First-principles data

r²SCAN-D4//PBE0-D3(BJ) gives the gas-phase reaction CF3CHCHC(CF3)O → CF2CCHC(CF3)O + HF (remark: not checked against measurements) an enthalpy of reaction at 298 K of 190.0 kJ/mol.
DD-PBE0 on HSE06 geometries predicts that the (H<sub>i</sub>–V<sub>O</sub>) defect complex in hafnon (HfSiO<sub>4</sub>) (charge 0, spin 1/2, about Cs symmetry, nucleus: H with 1 Si at 1.47 Å and 1 Hf at 2.33 Å, part of the defect, 2.8 Å from the atom with the most spin) (remark: this charge is never the stable one) has an isotropic component of the ¹H hyperfine tensor of -22.1 MHz, a ¹H anisotropic hyperfine constant b (A∥ = a + 2b) of 16.8 MHz and an atomic spin population (Voronoi partitioning) of 0.210 electrons.
HSE06-D3(BJ)//r²SCAN+rVV10 gives the etch step (*NH)2(*O)Si(OH) + HCl(g) → (*NH)(*O)SiCl(OH) + *NH2 (HCl breaking the Si-N back bond) on amorphous Si2N2O with 1.7 NH2, 3.4 OH and 3.4 NH per nm² (at the Si that starts bonded to O at 1.62, O at 1.66, N at 1.70 and N at 1.73 Å, whose 1.73 Å bond breaks, 1.18 nm² cell) (remark: not checked against measurements; a proton is already shared or passed in the adsorbed state; one patch of a glass that a learned potential made; one site of one small amorphous model; the surface is metastable, as it has a lower form) an adsorption energy ΔE<sub>ads</sub> of the unreacted species (more negative = more strongly bound) of -0.84 eV.
GGA-PBEsol gives the fcc Al Σ9 (221)[1-10] symmetric tilt GB (remark: the same calculation in r2SCAN missed its lab check) an excess energy of the grain boundary per unit area of 0.518 J/m2.
r²SCAN+rVV10 gives wurtzite AlN with Mg on 16.7% of the cation sites and Ta on 8.33% of the cation sites ((0001) film at +1% biaxial strain, one quasi-random Al36Mg8Ta4N48 cell) a mean BEC of Al perpendicular to c of 2.60 e, a mean BEC of Al along c of 2.74 e, a mean BEC of Mg perpendicular to c of 1.82 e, a mean BEC of Mg along c of 2.04 e, a mean BEC of Ta perpendicular to c of 3.64 e and a mean BEC of Ta along c of 4.31 e.
optB88-vdW//rev-vdW-DF2 gives loss of one Cl atom from adsorbed SiCl<sub>4</sub> to the surface, forming SiCl<sub>3</sub>* and Cl*, on Si-terminated MoSi<sub>2</sub>(112) in the tetragonal phase (remark: not checked against measurements) a reaction energy for separately adsorbed reactants and products of -1.46 eV.
HSE predicts that a H<sub>i</sub> center in zinc-blende GaSb (most stable configuration of each charge state) (remark: not checked against measurements) has a lowest principal value of the defect elastic dipole, q = +1, Fermi energy at the valence-band maximum (expansion positive) of 4.5 eV, an elastic dipole tensor, middle principal component, q = +1, E<sub>F</sub> at VBM, positive if the defect expands the lattice of 4.5 eV and an elastic dipole tensor, max. principal value (q = +1, E<sub>F</sub> at VBM, > 0 for expansion) of 7.2 eV.
r²SCAN on r²SCAN+rVV10 geometries predicts that a surface Hf atom (bonded to 6 O, and to Br of the adsorbate; 1.7 Å below the adsorbate-free surface's top heavy atom; one of 2 alike) beside the adsorbed product of the step O-H* + HfBr4 → O-HfBr3* + HBr on hydroxylated monoclinic HfO2(-111), with 2.3 terminal OH and 2.3 bridging OH per nm² (coverage 0.76 per nm²) (remark: the product may have lower forms) has a ground-state QTAIM charge of Hf of 2.59 e and a QTAIM charge of Hf in the presence of the core hole, including the hole's charge of 2.70 e.
scalar-relativistic PBE0 predicts that an isolated neutral Ge–Hg atom pair (vs. E<sub>cm</sub>, classical scattering on the repulsive part of V(r), lowest state found) (remark: not checked against measurements) has a momentum-transfer cross section at 100 eV of 4.85 Å², a momentum-transfer cross section at 300 eV of 3.17 Å², a momentum-transfer cross section at 1000 eV of 1.79 Å² and a momentum-transfer cross section at 3000 eV of 0.987 Å².
B3LYP-D4/C-PCM gives the third transition state for Si–N bond breaking in silicon nitride wet etching by aqueous HF<sub>2</sub>⁻ (cluster model SiF<sub>3</sub>-NH<sub>2</sub>) (3 further explicit waters, etchant at 1 mol/L, associative path; at this point: Si-O forms) a d(Si–N) for the bond to the leaving group of 1.897 Å, an absolute value of the imaginary frequency of 78 cm⁻¹, a d(Si–O) of the forming bond of 3.140 Å and an attack angle relative to the bond to the leaving group of 87 °.
B3LYP-D4/C-PCM with 12 explicit outer waters gives aqueous [Co(H2O2)(O2)(H2O)4]⁺ (octahedral, quintet, ligand bound by 1 O and 1 OH, protonated at O and coordinated O; ligand, in any protonation state: peroxide) (remark: a ligand is largely a radical, so the oxidation state is only formal) an avg. d(Co–O_ligand) of 2.099 Å, a mean bond length from Co to the ligand's OH of 2.163 Å, an average Co–O<sub>w</sub> bond distance of 2.126 Å, a number of hydrogen bonds donated to outer-sphere water molecules of 8 and a count of accepted hydrogen bonds from outer-sphere water of 4.
ωB97M-V without VV10//ωB97X-D3(BJ) predicts that gaseous SnCl2(OH)2 (name: dichlorodihydroxotin) has a μ of 0.46 D.
rev-vdW-DF2 gives the elementary step Al(C<sub>2</sub>H<sub>5</sub>)F* + * → Al(C<sub>2</sub>H<sub>5</sub>)* + F* on RuAl(100) with Al termination a d<sub>TS</sub>(Al-F), breaking bond of 3.69 Å, a magnitude of the imaginary frequency at the transition state in the rigid-slab approximation of 45 cm⁻¹, a q<sub>Bader</sub>(ads) at the TS of -1.34 e and a zero-point vibrational energy correction to the forward reaction barrier of -0.05 eV.
r²SCAN-D4/SMD//B3LYP-D4 predicts that the aqueous oxidation of the Si-Si bond of SiH-Si across the dimer of a nine-atom cage cut from Si(100) and capped with H (a cluster model of silicon) by H2O2 (3 further explicit waters, etchant at 1 mol/L, multistep oxidation) (remark: this method missed its lab check) has a largest free energy barrier at 25 °C measured from the reactants or any preceding minimum of 93.2 kJ/mol and a log10 of the reaction rate per bond in 1/s from the Eyring equation at 25 °C with 1 M etchant of -3.5.
ωB97M-V//ωB97X-D3(BJ) gives the gas-phase dissociative ionization e⁻ + Ir(EtCp)(CO)2 → Ir(EtCp)(CO) + CO⁺ + 2 e⁻ (remark: not checked against measurements; a ground state's spin is unsure) a thermochemical threshold at 0 K of 17.02 eV.
r²SCAN gives Ga<sub>0.75</sub>Sc<sub>0.25</sub>N:O in the held-flat layered hexagonal structure, O on 12.5% of anion sites, compensating cation vacancies on 4.17% of cation sites (fully relaxed Ga<sub>34</sub>Sc<sub>12</sub>N<sub>42</sub>O<sub>6</sub> supercell, one special quasi-random structure) (remark: not checked against measurements) a relative energy with respect to the wurtzite phase of 247.6 meV per formula unit.
r²SCAN+rVV10 predicts that wurtzite ZnO containing 16.7 at.% magnesium relative to total cations ((0001) film, biaxial strain ε = -3%, one Zn<sub>40</sub>Mg<sub>8</sub>O<sub>48</sub> quasirandom cell, no domain walls) (remark: not checked against measurements) has a stiffness coefficient C11 of 216 GPa, a stiffness coefficient C12 of 139 GPa, a stiffness coefficient C13 of 126 GPa, a stiffness coefficient C33 of 279 GPa and a stiffness coefficient C44 of 31 GPa.
HSE06 ΔSCF on r²SCAN+rVV10 geometries gives a Si atom (in C3H9Si; bonded to 3 C, and to O of the surface) of the adsorbed product of the step O-H* + SiMe3(NMe2) → O-SiMe3* + HNMe2 on hydroxylated β-Ga2O3(010), with 5.8 terminal OH and 5.8 bridging OH per nm² (coverage 0.73 per nm²) (remark: its lab check passed, but had no case like this; the product may have lower forms) a Si 2p3/2 BE (vs. E<sub>vac</sub> of the adsorbate-free surface, one-point calibration to experiment) of 105.48 eV.
transition-state theory on r²SCAN+rVV10 gives the reaction Si-O + H2O → Si-OH + H-O of one molecule with one Si-O bond in organosilicate glass (SiCOH) with one methyl group to each Si (modelled as Si22C22O33H66) (at one 1.62 Å bond picked as typical, with the attacked Si bonded to 3 O and 1 C, and the leaving O to 2 Si at an angle of 168° to the bond) (remark: not checked against measurements; the glass is a bond-switching model; may be several orders of magnitude too high; no tunnelling or back reaction) a log10(k/s⁻¹) at 25 °C, with the molecule already next to the bond of -11.2 and a log10(r/s⁻¹) for the per-bond rate r at 25 °C and an equilibrium gas pressure of 1 bar of -15.1.
rev-vdW-DF2 predicts that the reaction ZrCpCl2* → ZrCpCl* + Cl* on Si-terminated ZrSi2(021) (axes c < a < b) (remark: this method puts whole depositions too far uphill) has a reaction energy for separately adsorbed reactants and products of 0.08 eV.
B2GP-PLYP-D3(BJ)//ωB97X-D3(BJ) gives the reaction AsH(CF<sub>3</sub>)(g) + e⁻ → AsH⁻(g) + CF<sub>3</sub>(g) (remark: not checked against measurements) a thermochemical threshold at 0 K of 1.47 eV.
transition-state theory on HSE06-D3(BJ)//r²SCAN+rVV10 gives the reaction O-H* + MoCl5 → O-MoCl4* + HCl at a full inhibitor layer of dichlorodimethylsilane (bound by SiMe2Cl2 + H* → SiC2H6Cl* + HCl; 2.8 per nm²) on amorphous SiO<sub>2</sub> with 4.1 OH/nm² (lateral cell area 1.45 nm², under 10 Pa of gas) (remark: not checked against measurements; one patch of a glass that a learned potential made; the slab has a lower form; with estimated vibrations) an Arrhenius activation energy E<sub>a</sub> with the adsorbed state as initial state, T = 400 °C of 1.22 eV, a log10(k/s⁻¹) from the adsorbed state at 400 °C of 1.6, a decadic logarithm of the reverse reaction rate constant, k in s⁻¹, at 400 °C of 7.2 and a log10 of the reaction probability at 400 °C of -11.1.
r²SCAN+rVV10 predicts that a free-standing (100) film of 7 cation layers cut from polar orthorhombic (Pca21) Hf0.5Zr0.5O2 (polar axis c, Hf and Zr in alternate planes, bare) (remark: not checked against measurements) has a mid-film polar off-centering as a proportion of bulk, measured along the bulk off-centering direction of 87 %, a modulus of the in-plane polar displacement u<sub>IP</sub> (cations relative to anions, slab centre) of 0.250 Å and a polar displacement Δz (cation minus anion) in the central layers of the slab, toward the positive surface of 0.006 Å.
B2GP-PLYP-D3(BJ)//ωB97X-D3(BJ) gives the gas-phase dissociative electron attachment e⁻ + iPrNH2 → NHiPr⁻ + H (parent molecule: isopropylamine) (remark: not checked against measurements) a thermochemical threshold at 0 K of 3.47 eV.